{"compound": "Rb2FeSe2O6", "space_group": "R-3m", "system": "on the lattice of K2FeSe2O6", "method": "OFR2", "net magnetic moment μ [Bohr magnetons per atom]": 0.36}
{"compound": "tetragonal KRuF2Cl2", "space_group": "P4/mmm", "method": "LDA", "net magnetic moment μ [Bohr magnetons per atom]": 0.16}
{"compound": "tetragonal CrCu3", "space_group": "I4/mmm", "method": "PBEsol", "net magnetic moment μ [Bohr magnetons per atom]": 0.00}
{"compound": "orthorhombic Co6CuAg", "space_group": "Pmm2", "method": "HSE06", "remark": "doubtful: the cells may be in different spin or electronic states, so their differences needn't come from the stated change", "net magnetic moment μ [Bohr magnetons per atom]": 1.50}
{"compound": "tetragonal Fe7Co3PdNi3", "space_group": "P4mm", "method": "r2SCAN-L", "net magnetic moment μ [Bohr magnetons per atom]": 1.87}
{"compound": "rhombohedral Zr2FeAl3", "space_group": "R-3m", "system": "collinear uudd ordering", "method": "PBEsol", "net magnetic moment μ [Bohr magnetons per atom]": 0.00}
{"compound": "triclinic C10H8Br2F2Sb2Ni", "space_group": "P-1", "method": "rVV10", "net magnetic moment μ [Bohr magnetons per atom]": 0.04}
{"compound": "tetragonal CoNi2Cu2Al5", "space_group": "P4mm", "method": "PBEsol+SOC", "net magnetic moment μ [Bohr magnetons per atom]": 0.05}
{"compound": "tetragonal FeRuPt4Ni4", "space_group": "P4mm", "system": "biaxial ε∥ = +1.5%, (110) plane", "method": "HSEsol", "net magnetic moment μ [Bohr magnetons per atom]": 0.85}
{"compound": "cubic CrMn2Co", "space_group": "Fm-3m", "method": "MS-PBEl", "remark": "doubtful", "net magnetic moment μ [Bohr magnetons per atom]": 1.25}
{"compound": "hexagonal La3CoInS7", "space_group": "P6_3", "system": "ferromagnetic configuration", "method": "PBEsol", "net magnetic moment μ [Bohr magnetons per atom]": 0.08}
{"compound": "cubic CoPtAs", "space_group": "F-43m", "system": "cell parameters taken from CoNiAs", "method": "rSCAN", "net magnetic moment μ [Bohr magnetons per atom]": 0.13}
{"compound": "tetragonal CrPt12Sn3", "space_group": "P4/mmm", "method": "optPBE-vdW", "net magnetic moment μ [Bohr magnetons per atom]": 0.18}
{"compound": "cubic ScNi2Cd", "space_group": "Fm-3m", "system": "cell parameters taken from ScPd2Cd", "method": "r2SCAN+SOC", "net magnetic moment μ [Bohr magnetons per atom]": 0.16}
{"compound": "orthorhombic FeCoNi6", "space_group": "Cmcm", "system": "(010) plane strained biaxially by +1%, remaining dimensions unchanged", "method": "PBEsol", "net magnetic moment μ [Bohr magnetons per atom]": 1.05}
{"compound": "orthorhombic Co8InSiAl6", "space_group": "Fmmm", "system": "ferromagnetic configuration", "method": "r2SCAN", "net magnetic moment μ [Bohr magnetons per atom]": 0.18}
{"compound": "monoclinic CsCrAs2S7", "space_group": "C2", "method": "LDA", "remark": "not the ground state", "net magnetic moment μ [Bohr magnetons per atom]": 0.27}
{"compound": "MnCo2PtNi4", "space_group": "P4/mmm", "method": "mBEEF", "net magnetic moment μ [Bohr magnetons per atom]": 1.31}
{"compound": "rhombohedral CrZnO2", "space_group": "R-3m", "method": "PBEsol", "net magnetic moment μ [Bohr magnetons per atom]": 0.63}
{"compound": "CrCdO6I", "space_group": "P-31c", "system": "spins alternating (0001) planes", "method": "PBEsol", "net magnetic moment μ [Bohr magnetons per atom]": 0.00}
{"compound": "orthorhombic WV3O8", "space_group": "Immm", "method": "r2SCAN", "net magnetic moment μ [Bohr magnetons per atom]": 0.42}
{"compound": "tetragonal TiMoIrO9", "space_group": "P4mm", "method": "PBEsol", "net magnetic moment μ [Bohr magnetons per atom]": 0.03}
{"compound": "cubic Laves phase UIr2", "method": "LDA", "net magnetic moment μ [Bohr magnetons per atom]": 0.29}
{"compound": "tetragonal Cs3RuO4", "space_group": "I4/mmm", "method": "WC", "net magnetic moment μ [Bohr magnetons per atom]": 0.12}
{"compound": "tetragonal Co2Pt4AuCu", "space_group": "P4mm", "system": "biaxial ε∥ = +1.5%, (110) plane", "method": "r2SCAN", "net magnetic moment μ [Bohr magnetons per atom]": 0.66}
{"compound": "cubic C4H12Br4FeAs", "space_group": "F-43m", "system": "at p = 2 GPa", "method": "r2SCAN+rVV10", "net magnetic moment μ [Bohr magnetons per atom]": 0.23}
{"compound": "tetragonal Fe5Co2Ni", "space_group": "I4/mmm", "system": "(001) plane strained biaxially by +2%, remaining dimensions unchanged", "method": "BEEF-vdW", "net magnetic moment μ [Bohr magnetons per atom]": 2.20}
{"compound": "hexagonal GdSH", "space_group": "P-6m2", "method": "LDA (VWN)", "net magnetic moment μ [Bohr magnetons per atom]": 2.33}
{"compound": "tetragonal Ta4TiNbFe2", "space_group": "P4/mmm", "method": "rMS-RPBEl", "net magnetic moment μ [Bohr magnetons per atom]": 0.11}
{"compound": "tetragonal MgNi5Sn", "space_group": "P4/mmm", "system": "cell parameters taken from MgPd5Sn", "method": "HSE06", "net magnetic moment μ [Bohr magnetons per atom]": 0.61}
{"compound": "CdI2-type vanadium ditelluride", "system": "ferromagnetic configuration", "method": "r2SCAN+D3(BJ)", "net magnetic moment μ [Bohr magnetons per atom]": 0.43}
{"compound": "rhombohedral LiSmS2", "space_group": "R-3m", "method": "PBEsol+U", "net magnetic moment μ [Bohr magnetons per atom]": 1.26}